At2BrCl5 (Cm) by SCAN+rVV10 → formation energy per atom -0.55 eV/atom
Ti2Pt3Zn (C2/m), (100) surface, 8.2 Å film by r2SCAN meta-GGA → work function Φ 4.14 eV
rhombohedral Ta-W-Mo compound Ta₃W₄Mo (R3), neutral W antisite on the Ta site (WTa), supercell size: 32 atoms by HISS → density of states N(E) averaged over approximately E_F ± 0.4 eV 0.591 states/eV per atom
(010)-oriented monoclinic Cu-In compound CuIn₃ surface (P2₁/m), 3.9 Å slab by DFT (PBEsol) (remark: doubtful) → density of states N(E) averaged over approximately E_F ± 0.2 eV 0.886 states/eV per atom
AuCu (I41/amd), (101) surface, 10.3 Å film by vdW-DF3-opt2 → work function Φ 5.03 eV
orthorhombic Bi₂OSF₂ (Pmc2₁) by HSE06 hybrid DFT (remark: doubtful: it includes the strain energy of another functional's geometry) → formation energy per atom -1.47 eV/atom
rhombohedral Mg₁₂B₂₃C (R32), two solute atoms far from each other by DFT-LDA → density of states N(E) averaged over approximately E_F ± 0.4 eV 0.216 states/eV per atom
wolframite-type GaTaO4 (P2/c), (001) surface, 7.4 Å film by HSE06 hybrid DFT → CBM depth below vacuum 3.23 eV
B2TeSeS2 (P-1) by HSE06+D3 → calculated energy gap 2.40 eV
alpha′-Ag₃In (Pm3̄m), Ni-for-Ag substitution (NiAg), 1-in-24 replacement by r2SCAN+rVV10 → substitutional energy 0.45 eV
(010)-oriented monoclinic scandium manganese gallium carbide Sc₂Mn₂Ga₂C surface (C2/m), 4.9 Å slab by DFT (PBEsol) → work function Φ 3.69 eV
orthorhombic tungsten rhenium oxide WReO₆ (Amm2), 2D sheet, 2-layer slab by r2SCAN+rVV10 (remark: doubtful) → work function Φ 5.91 eV
(001)-oriented tetragonal gold indium telluride AuInTe₂ surface (I4̄2m), 6.9 Å slab by r2SCAN meta-GGA → calculated minimum direct band gap 2.036 eV
Sr3Ni4Sb4 (I-42m) by DFT (PBEsol) → density of states N(E) averaged over approximately E_F ± 0.4 eV 0.659 states/eV per atom
tetragonal nickel aluminum oxide NiAl₂O₄ (I4₁/amd), Mo-for-Al substitution (MoAl), 1-in-8 replacement by DFT-LDA (remark: doubtful) → density of states N(E) averaged over approximately E_F ± 0.4 eV 0.487 states/eV per atom, spin polarization near E_F -98.24 %, net spin magnetization integrated over the cell 5 μB, largest on-site spin moment 1.453 μB
monoclinic scandium sodium niobium oxide ScNaNb₂O₇ (C2) by DFT (PBEsol) → cell volume per atom 14.5 A^3/atom
orthorhombic W₃GeSi₅ (Fmm2), As-for-Si substitution (AsSi) (next to 1 Ge, 4 Si and 5 W), 1-in-15 replacement by HSE06 hybrid DFT (remark: doubtful: it includes the strain energy of another functional's geometry) → substitutional energy 1.25 eV
Sc2PTe2, Cl substituting for Te in a sheet, 12.5% Cl by SG4 → density of states N(E) averaged over approximately E_F ± 0.4 eV 0.433 states/eV per atom
monoclinic CaCoS₂O₈ (C2/m), neutral Cu interstitial (Cuᵢ), supercell size: 36 atoms by HSE06 hybrid DFT (remark: doubtful) → calculated largest eigenvalue gap in the neighborhood of the Fermi level 1.152 eV
monoclinic niobium tungsten sulfide NbW₄S₁₀ (Cm), 2D sheet, thickness 1 layer by HSE12s → calculated energy gap 0.00 eV
scandium iridium silicide Sc₄Ir₂Si, (0001)-cut slab, roughly 15 angstroms thick, using the ordered phase's crystallographic axes, outermost scandium atoms replaced by titanium by DFT (PBEsol) → density of states N(E) averaged over approximately E_F ± 0.2 eV 0.726 states/eV per atom, spin polarization near E_F 0.22 %, largest on-site spin moment 0.334 μB
tetragonal BaLaNiRuO₆ (I4̄) by r2SCAN+rVV10 → cell volume per atom 12.4 A^3/atom
tetragonal silver indium telluride AgInTe₂ (I4̄2d), Pb-for-In substitution (PbIn), 1-in-8 replacement by DFT-LDA (remark: doubtful) → net spin magnetization integrated over the cell 0.389 μB, largest on-site spin moment 0.061 μB
(100)-oriented tetragonal magnesium iridium silicide Mg₂IrSi₂ surface (P4/mbm), 9.3 Å slab by HSE06 hybrid DFT (remark: doubtful: it includes the strain energy of another functional's geometry) → surface energy 1.74 J m⁻²